r2SCAN gives titanium atom in place of scandium at the Σ5 [001](310) symmetric tilt grain boundary in L12 Al3Sc (areal solute density 1/1.06 nm⁻²) (remark: not checked against measurements) an energy change on moving the solute from a substitutional site in bulk Al3Sc to the most stable segregation site of -0.25 eV.